Computed values

At the r2SCAN level, Ag3FS (space group R3) shows a low-frequency dielectric constant of 12.1. According to r2SCAN and r2SCAN+rVV10, C4H6CdClN2O4P (space group P-1) has a low-frequency dielectric constant of 5.1.